Simulation summary

formula  space group  case  functional  remark  lattice thermal conductivity at 300 K (free paths limited by boundaries to 20 nm) [W/(m K)]  lattice thermal conductivity at 300 K (free paths limited by boundaries to 100 nm) [W/(m K)]  lattice thermal conductivity at 300 K (free paths limited by boundaries to 1000 nm) [W/(m K)]
4H-SiC  P63mc  vacancy on Si's site, 4H polytype, hexagonal (h) Si site, charge +2, no free-carrier scattering, 1e20 defects/cm³, averaged over directions  HSE06 (partly with r2SCAN force constants) + T-matrix and Boltzmann transport  the same calculation in r2SCAN missed its lab check on dopants that give free carriers; the defect's scattering is probably a little low; the change in the bonds probably reaches beyond the atoms calculated; from a small supercell, whose images affect the defect strongly; a lower structure may have been missed; this charge state may not be the stable one  21.2  38.3  61.9